Simulation summary

BaSr2CrF8 in P-1, no. 2, neutral antisite Ba on the Sr sublattice, periodic cell with 36 atoms
functional: PBEsol+DMFT
largest local d moment surviving at long times in the paramagnet: 3.934 μ_B
largest instantaneous d-shell magnetic moment: 3.960 μ_B

triiron aluminide in P4/mmm, no. 123, Mn incorporated on the Fe sublattice (next to 2 Al and 12 Fe), on 1 of 24 sublattice sites
functional: PBEsol+DMFT
largest local d moment surviving at long times in the paramagnet: 2.868 μ_B
largest instantaneous d-shell magnetic moment: 3.206 μ_B

H4FeNBr3 in P63, no. 173, P incorporated on the N sublattice, on 1 of 4 sublattice sites
functional: PBEsol+DMFT
largest local d moment surviving at long times in the paramagnet: 3.872 μ_B
largest instantaneous d-shell magnetic moment: 3.889 μ_B

orthorhombic manganese germanium nitride, Al incorporated on the Ge sublattice, on 1 of 8 sublattice sites
functional: PBEsol+DMFT
largest local d moment surviving at long times in the paramagnet: 4.639 μ_B
largest instantaneous d-shell magnetic moment: 4.681 μ_B

Ru4FeAl5 in P4/mmm, no. 123, neutral antisite Ru on the Al sublattice (site 1 of 3), periodic cell with 40 atoms
functional: PBEsol+DMFT
largest local d moment surviving at long times in the paramagnet: 1.426 μ_B
largest instantaneous d-shell magnetic moment: 2.063 μ_B

Ti3RuZn2, (101) film, ~9 Å thick ({310} of the parent cubic lattice)
functional: PBEsol+DMFT
largest local d moment surviving at long times in the paramagnet: 0.591 μ_B
largest instantaneous d-shell magnetic moment: 1.839 μ_B
quasiparticle mass renormalization: 1.308

Co2Al in I4/mcm, no. 140
functional: PBEsol+DMFT
largest local d moment surviving at long times in the paramagnet: 0.632 μ_B
largest instantaneous d-shell magnetic moment: 1.502 μ_B
quasiparticle mass renormalization: 2.214

Sc4WRu5 in P4/mmm
functional: PBEsol+DMFT
largest local d moment surviving at long times in the paramagnet: 0.064 μ_B
largest instantaneous d-shell magnetic moment: 1.501 μ_B

Zr2TiGa2 in P4/mbm, no. 127, (100) slab, 10.5 Å thick film
functional: PBEsol+DMFT
largest local d moment surviving at long times in the paramagnet: 0.768 μ_B
largest instantaneous d-shell magnetic moment: 1.764 μ_B
quasiparticle mass renormalization: 1.332

Cr4Fe8AlGa3 in P-43m, no. 215
functional: PBEsol+DMFT
largest local d moment surviving at long times in the paramagnet: 2.265 μ_B
largest instantaneous d-shell magnetic moment: 2.747 μ_B

Pt4Ni5 in I4/mmm, no. 139, (100) slab, 3.9 Å thick film
functional: PBEsol+DMFT
largest local d moment surviving at long times in the paramagnet: 0.746 μ_B
largest instantaneous d-shell magnetic moment: 1.054 μ_B
quasiparticle mass renormalization: 2.976

Nb6Mn3O11 in P-3m1, no. 164, neutral Nb self-interstitial, periodic cell with 40 atoms
functional: PBEsol+DMFT
remark: not the ground state
largest local d moment surviving at long times in the paramagnet: 4.822 μ_B
largest instantaneous d-shell magnetic moment: 4.840 μ_B

O1-NiO2 in P-3m1
functional: PBEsol+DMFT
largest local d moment surviving at long times in the paramagnet: 0.000 μ_B
largest instantaneous d-shell magnetic moment: 1.196 μ_B

L10 NiFe, Cr incorporated on the Fe sublattice, on 1 of 16 sublattice sites
functional: PBEsol+DMFT
largest local d moment surviving at long times in the paramagnet: 2.256 μ_B
largest instantaneous d-shell magnetic moment: 2.696 μ_B

ZrMoO4 in I41/amd
functional: PBEsol+DMFT
largest local d moment surviving at long times in the paramagnet: 1.883 μ_B
largest instantaneous d-shell magnetic moment: 2.205 μ_B

cadmium germanium phosphide chalcopyrite, Nb incorporated on the Ge sublattice, on 1 of 8 sublattice sites
functional: PBEsol+DMFT
largest local d moment surviving at long times in the paramagnet: 0.836 μ_B
largest instantaneous d-shell magnetic moment: 1.798 μ_B